Calculated properties

rearranged form of fluorinated monoclinic HfO2(-111), with F, then modified (O replaced by 2 F: 0.8 per nm²), recoil ejection of HfF3 from the surface, kick along the outward normal to the group HfF3 as a whole, which has 3 Hf-F bonds to the surface and whose Hf lies 1.07 Å below the highest atom, 1.31 nm² cell at 0 K, one trajectory after a recoil of 9.752 eV; r2SCAN molecular dynamics (remark: may be off, as the trajectory didn't conserve energy well); pull-back force on HfF3 at 20.04 fs 3.24 eV/Å; pull-back force on HfF3 at 38.04 fs 3.08 eV/Å; pull-back force on HfF3 at 62.04 fs 2.11 eV/Å; pull-back force on HfF3 at 86.04 fs 1.35 eV/Å; pull-back force on HfF3 at 110.04 fs 0.89 eV/Å; pull-back force on HfF3 at 137.04 fs 0.65 eV/Å